First-principles data

HSE06 hybrid DFT predicts that CoS2 in Pnma, #62 has a calculated least direct gap of 1.19 eV, a calculated band gap with spin-orbit coupling of 0.84 eV and a calculated least direct gap with spin-orbit coupling of 1.19 eV. In experiments on CoS2 (Pa-3), the band gap is 0 eV (a metal, no gap).
r2SCAN+U predicts that GaInNiO4 in Imma, #74 has a mean electron effective mass of 0.26 m_e.
r2SCAN+U gives PuRb2CsBr6 in P21/c, #14 a calculated band gap of 2.04 eV.
r2SCAN+U+rVV10 gives Cu2SrKCl6 in P-1, #2 a volume of 29.0 Å³/atom.
r2SCAN meta-GGA predicts that Ir2Sn3 in C2/c has an electrons per atom (filled shells, Ir 5d) of 8.2, a band centre from the Fermi level (filled shells, Ir 5d) of -2.96 eV, an electrons per atom (filled shells, Sn 5s) of 1.5, a band centre from the Fermi level (filled shells, Sn 5s) of -7.64 eV, an electrons per atom (filled shells, Sn 5p) of 2.4 and a band centre from the Fermi level (filled shells, Sn 5p) of -3.52 eV.
r2SCAN meta-GGA gives NaSbSeS in R3m a mean Bader charge (Na) of 0.86 e, a mean Bader charge (Sb) of 1.19 e, a mean Bader charge (Se) of -0.95 e and a mean Bader charge (S) of -1.09 e.
r2SCAN meta-GGA gives Sn2VTi3N2 in P3m1, #156 a mean Bader basin volume (Ti) of 9.9 Å³, a mean Bader basin volume (V) of 10.2 Å³, a mean Bader basin volume (Sn) of 25.2 Å³ and a mean Bader basin volume (N) of 11.7 Å³.
r2SCAN+rVV10 gives Bi2GaMg3 in C2/m, #12 a colour CIELAB (L*) of 83, a colour CIELAB (a*) of -2, a colour CIELAB (b*) of -3 and a colour CIELAB (C*) of 4.
r2SCAN+rVV10 gives K4La3US8 in R-3m an electron mass (in the ab plane) of 0.67 m_e and an electron mass (along c) of 0.83 m_e.
r2SCAN meta-GGA predicts that Pd4NaP2 in Cmmm, #65 has a states at the Fermi level per eV per atom of its element (Pd 4d) of 0.29 and a states at the Fermi level per eV per atom of its element (P 3p) of 0.41.
r2SCAN meta-GGA gives CrMnPtZn in F-43m a states at Fermi level with spin-orbit coupling of 0.45 per eV per atom and a cohesive energy with spin-orbit coupling of 3.73 eV/atom.
r2SCAN+rVV10 shifted to the HSE06 gap predicts that Tm2Te5O13 in P-1 (remark: 4f levels left out) has an onset of direct absorption at 1 per μm of 4.30 eV, a calculated onset above band gap of 0.14 eV, an onset of direct absorption at 10 per μm of 4.48 eV, a direct absorption at 589 nm of 0.00 per μm and an efficiency of an ideal solar cell 0.5 μm thick by direct absorption of 0.0 %.